otherwise hydrogen-terminated 4H-SiC(0001) surface with steps one bilayer high, reaction GeH4(g) → GeH3* + H* (dissociative adsorption) at two neighbouring atoms of a step's edge (bare C and bare C), 2.62 nm² simulation cell
functional: r2SCAN+rVV10
r(Ge-C), bond formed, in the product geometry: 2.01 Å
r(H-C), bond formed, in the product geometry: 1.10 Å